Calculated properties

DFT-r2SCAN run on rock-salt niobium monocarbide (Fm-3m), dilute La impurity finished: E_sol(La_Nb) = 2.69 eV, ΔH_sol(La on Nb site) at saturation = 3.80 eV, misfit volume of substitutional lanthanum on the niobium sublattice = 14.2 Å3, binding energy E_bind of the La–vacancy pair (La on the Nb sublattice) = 0.94 eV